Computed values

With rSCAN, we obtain for a neutral aluminum vacancy in TiAl$_{2}$ (space group I4/mmm, #139) (27-atom supercell) an average DOS within approximately ±0.4 eV of the Fermi level of 0.632 states/eV per atom.